DFT results

crystal, space group, system, experiment, functional, remark, result
stannite copper cadmium tin selenide, -, shear strain of +6.75% between the [100] and [001] directions, -, r2SCAN meta-GGA, -, strain energy per atom 10.55 meV atom⁻¹; shear stress τ 2.041 GPa
orthorhombic CoFePt2, Pmmm, -, -, WC, -, density of states within about 0.2 eV of the Fermi energy 1.012 states/eV per atom; average vF 3.103 10⁵ m/s; spin polarization near the Fermi level -58.99 %; maximum site-projected spin moment 2.946 Bohr magnetons
tetragonal Fe5GeV4, P4/mmm, -, -, r2SCAN meta-GGA, doubtful, unit-cell edge length a 2.958 angstrom; c 14.33 angstrom; volumetric mass density 7.355 g cm⁻³; ⟨dNN⟩ 2.515 angstrom
rhombohedral arsenic, -, uniaxially strained by +1% along [1-100], -, PET-OMAD-S+D3(BJ) (machine-learned potential), doubtful: it relaxed to a cell whose proportions differ from the given one's by over 8%, lowest q = 0 optical phonon frequency ν_opt (minus sign if imaginary) 138.4 cm^-1
monoclinic AgCuZn4, C2/m, -, -, r²SCAN+SOC, -, density of states within about 0.2 eV of the Fermi energy 0.200 states/eV per atom
Nb2O5, Pmma, "+2% biaxial strain in the (001) plane, other dimensions held", "unstrained Nb2O5 (orthorhombic, Pbam): band gap 3.5 eV", vdW-DF-C09, -, computed bandgap 1.1 eV
Zr3Pd2Si3, Cmcm, -, -, MS0, doubtful: it includes the strain energy of another functional's geometry, heat of formation -0.9 eV per atom
orthorhombic Mg2MnSe3, Imm2, under 2 GPa, -, MS2, -, net magnetic moment μ 0.8 μB/atom